{"compound": "TmNiP", "space_group": "P63/mmc", "method": "PBE", "formation energy per atom [eV/atom]": -1.23}
{"compound": "BiSb3Te6", "system": "nanosheet", "method": "PET-OMAD-S (machine-learned potential)", "formation energy per atom [eV/atom]": -0.12}
{"compound": "rhombohedral Mo2CSi", "space_group": "R-3m, No. 166", "method": "PBE", "formation energy per atom [eV/atom]": -0.11}
{"compound": "hexagonal CdHf5", "space_group": "P-62m, No. 189", "method": "rSCAN", "remark": "doubtful: it includes the strain energy of another functional's geometry", "formation energy per atom [eV/atom]": 0.04}
{"compound": "orthorhombic InGaS2", "space_group": "Pmn21, No. 31", "method": "LDA", "formation energy per atom [eV/atom]": -0.67}
{"compound": "Sb3GaP4", "space_group": "Cm", "method": "vdW-DF-cx", "remark": "doubtful: it includes the strain energy of another functional's geometry", "formation energy per atom [eV/atom]": 0.04}
{"compound": "orthorhombic PbSi3C2Ge2", "space_group": "Cmm2, No. 35", "method": "PBEsol", "remark": "doubtful: it includes the strain energy of another functional's geometry", "formation energy per atom [eV/atom]": 0.44}
{"compound": "cubic Na2Cd3Se4", "space_group": "P-43m, No. 215", "method": "PBE+D3(BJ)", "formation energy per atom [eV/atom]": -0.68}
{"compound": "trigonal PbSi5C6", "space_group": "P3m1, No. 156", "method": "PBE", "formation energy per atom [eV/atom]": 0.17}
{"compound": "cubic V6Co8Ni8Ge7", "space_group": "Fm-3m, No. 225", "method": "PBE", "formation energy per atom [eV/atom]": -0.18}
{"compound": "tetragonal YSc4N5", "space_group": "I4/mmm, No. 139", "method": "LDA", "remark": "doubtful: it includes the strain energy of another functional's geometry", "formation energy per atom [eV/atom]": -2.24}
{"compound": "orthorhombic Na4AgCl5", "space_group": "Immm, No. 71", "method": "PW91", "remark": "doubtful: it includes the strain energy of another functional's geometry", "formation energy per atom [eV/atom]": -1.60}
{"compound": "ZrGeTe4", "space_group": "Cmc21", "method": "r2SCAN", "formation energy per atom [eV/atom]": -0.60}
{"compound": "CrAuAg", "space_group": "Cmcm", "method": "PBE", "formation energy per atom [eV/atom]": 0.16}
{"compound": "monoclinic VNbAs2Cl2", "space_group": "P2/m, No. 10", "method": "PET-OMat-S (machine-learned potential)", "formation energy per atom [eV/atom]": -0.64}
{"compound": "Y3ScO6", "space_group": "Cm", "method": "PBE", "formation energy per atom [eV/atom]": -3.50}
{"compound": "rhombohedral YSc2In2N5", "space_group": "R-3m, No. 166", "method": "PBE", "remark": "doubtful: it includes the strain energy of another functional's geometry", "formation energy per atom [eV/atom]": -0.94}
{"compound": "rhombohedral Cd2SSe", "space_group": "R3m, No. 160", "method": "PET-OMat-S (machine-learned potential)", "formation energy per atom [eV/atom]": -0.63}
{"compound": "monoclinic AuInSn", "space_group": "Cm, No. 8", "method": "PBEsol", "remark": "doubtful: it includes the strain energy of another functional's geometry", "formation energy per atom [eV/atom]": -0.20}
{"compound": "tetragonal Ru2Co3Ni3", "space_group": "P4mm, No. 99", "method": "SCAN", "remark": "doubtful: it includes the strain energy of another functional's geometry", "formation energy per atom [eV/atom]": 0.11}
{"compound": "rock-salt RbBr", "space_group": "Fm-3m", "method": "PET-OMat-S+D3(BJ) (machine-learned potential)", "formation energy per atom [eV/atom]": -2.00, "observed": "formation enthalpy = -394.6 kJ/mol, or -2.045 eV/atom (cubic, 298 K)"}
{"compound": "trigonal Cu2ClI", "space_group": "P3m1, No. 156", "method": "PBEsol", "formation energy per atom [eV/atom]": -0.31}
{"compound": "rhombohedral GaNbCGe", "space_group": "R3m, No. 160", "method": "SevenNet-l3i5 (machine-learned potential)", "formation energy per atom [eV/atom]": 0.15}
{"compound": "WOsFeB2", "space_group": "Pnnm", "method": "PBE", "formation energy per atom [eV/atom]": -0.28}